Calculations on a (110)-cut slab of CuPd₂Mg (around 11 Å in thickness) with DFT-r2SCAN yield a mean density of states in a window of roughly ±0.2 eV centred on EF of 0.249 states/eV per atom.
Calculations on monoclinic Nb₂Y₂C₃ (space group No. 12) with DFT-PBEsol yield a mean density of states in a window of roughly ±0.2 eV centred on EF of 0.509 states/eV per atom, a G_Hill of 108.0 GPa, a VRH Young's modulus of 262.8 GPa, a Poisson's ratio (Hill) of 0.216, a longitudinal sound velocity vl (polycrystalline) of 6.929 km/s and a polycrystalline transverse sound velocity of 4.170 km/s.
With MACE-MPA-0 (machine-learned potential), we obtain for trigonal Sr₇Ba₂ (space group No. 164) a G_Hill of 4.24 GPa, a VRH Young's modulus of 11.31 GPa, a second-order elastic constant C11 of 22.83 GPa, a second-order elastic constant C12 of 7.13 GPa, a second-order elastic constant C13 of 3.56 GPa and a second-order elastic constant C33 of 26.63 GPa.
With DFT-r2SCAN, we obtain for a Li_Te center (site 3 of 5) in rhombohedral Ga₇Te₁₀ (space group No. 155) (site fraction 1/20) a unit-cell edge length a of 14.69 Å, a c of 17.84 Å, a mean dopant–neighbour distance over the 2 closest atoms of 2.803 Å and a volume change per atom of 0.133 %.
Calculations on the (11-20) surface of ScZrPSe (space group R3m) (3.7 Å film) with DFT-HSE06 (remark: doubtful: it includes the strain energy of another functional's geometry) yield a surface formation energy of 1.18 J/m^2.
With OFR2, we obtain for a neutral V_Zr center in trigonal ZrHfSe₃Te (space group No. 164) (relative to the pure elements, supercell of 36 atoms) (remark: doubtful: it includes the strain energy of another functional's geometry) a formation energy E_f of 4.95 eV.
Calculations on a (112̄0)-oriented surface of hexagonal InMg₂N (space group No. 194) (6.4 Å thick film) with DFT-HSE06 (remark: doubtful: the cells may differ in a second way, such as a distortion that only some of them made, so their differences needn't come from the stated change) yield a mean density of states in a window of roughly ±0.2 eV centred on EF of 0.200 states/eV per atom.
Calculations on a neutral Mg_Al center (12-fold site) in monoclinic Al₅Mg₇Sr (space group No. 8) (26-atom simulation cell) with DFT-r2SCAN yield a mean density of states in a window of roughly ±0.4 eV centred on EF of 0.361 states/eV per atom.
With DFT-PBEsol, we obtain for a (100)-oriented surface of orthorhombic GaCsH₄ (space group No. 62) (4.9 Å thick film) (remark: doubtful: the cells may differ in a second way, such as a distortion that only some of them made, so their differences needn't come from the stated change) a surface formation energy of 0.11 J/m^2.
Calculations on a (001)-oriented surface of monoclinic SnY₂Te₄ (space group No. 12) (13.5 Å thick film) with HSE12s+SOC yield a theoretical lowest direct band-gap energy E_dir of 1.274 eV.
Calculations on a Si_Ge center (site 3 of 5) in tetragonal ZnTi₄Ge₇ (space group No. 119) (7.14% Si substitution) with DFT-r2SCAN yield a mean density of states in a window of roughly ±0.4 eV centred on EF of 0.370 states/eV per atom.
With SOGGA, we obtain for hexagonal Sn₂Ga₃NiY₃ (space group No. 189) a mean density of states in a window of roughly ±0.2 eV centred on EF of 0.483 states/eV per atom.
With DFT-PBEsol, we obtain for a (010)-oriented surface of orthorhombic Mo₂Ti₂CN (space group No. 44) (6.3 Å thick film) a work function φ of 4.00 eV.
Calculations on a (100)-oriented surface of tetragonal AuNbHf (space group No. 129) (6.8 Å thick film) with DFT-HSE06 yield a work function φ of 3.69 eV.
With HISS+SOC, we obtain for a 2D slab of monoclinic Bi₂STeI₂ (space group No. 6) (3L) (remark: doubtful) a VBM depth below vacuum of 6.69 eV.
With BEEF-vdW, we obtain for a (100)-oriented surface of tetragonal Ni₂Co₄Ru (space group No. 107) (5.0 Å thick film) (remark: doubtful: it includes the strain energy of another functional's geometry) a surface formation energy of 2.31 J/m^2.
Calculations on a Pt_Ag center in orthorhombic Ag₂Rh₂La₃Ge₄ (space group No. 71) (site fraction 1/6) with PET-OMat-S (machine-learned potential) yield a substitution energy of -1.57 eV.
With PET-OMAD-S (machine-learned potential), we obtain for a neutral V_Sn center in hexagonal Sn₃AlZr₅ (space group No. 193) (relative to the pure elements, supercell of 36 atoms) a formation energy E_f of 3.71 eV.
With HISS, we obtain for a (001)-oriented surface of ullmannite-type IrSbS (6.0 Å thick film) a theoretical bandgap of 1.28 eV.
With WC, we obtain for tetragonal TiS (titanium(II) sulfide) (space group No. 109) (remark: doubtful: it includes the strain energy of another functional's geometry) a heat of formation of -1.70 eV/atom. Measurements on TiS (P63/mmc) find a formation enthalpy of -65 kcal/mol (298 K).
Calculations on monoclinic TiZr₂HfTe₈ (space group No. 10) with r2SCAN+D3(BJ) yield a theoretical bandgap of 0.00 eV.
Calculations on tetragonal IrCrTi₂ (space group No. 123) with DFT-r2SCAN yield a mean density of states in a window of roughly ±0.4 eV centred on EF of 0.726 states/eV per atom, a G_Hill of 94.79 GPa, a VRH Young's modulus of 247.7 GPa, a second-order elastic constant C11 of 343.8 GPa, a second-order elastic constant C12 of 155.6 GPa and a second-order elastic constant C13 of 138.0 GPa.
Calculations on Cu substituting for Co in La3CoSn (space group Pm-3m) (1 in 8) with DFT-PBEsol yield a mean dopant–neighbour distance over the 6 closest atoms of 2.783 Å and a volume change per atom of 1.745 %.
Calculations on a neutral Sc_Al center in rhombohedral AlZn₂AgSc₄ (space group No. 166) (relative to the pure elements, supercell of 32 atoms) with DFT-PBEsol yield a formation energy E_f of 1.82 eV.